Calculations on the reaction [C6H4N3]* + MoCl5 → Cl* + [C6H4N3]MoCl4 at a full inhibitor layer of benzotriazole (bound by benzotriazole + OH* → C6H4N3* + H2O; 2.1 per nm²) on a-SiO2 with an OH site density of 4.1 sites/nm² (at a gas pressure of 10 Pa, in a 1.45 nm² simulation cell) with transition-state theory on HSE06-D3(BJ)//r²SCAN+rVV10 (remark: not checked against measurements; from a constrained structure, not a true saddle; one patch of a glass that a learned potential made; the slab has a lower form; with estimated vibrations) yield a log10 of the rate constant of the reaction from the adsorbed state in s⁻¹ (400 °C) of -3.3.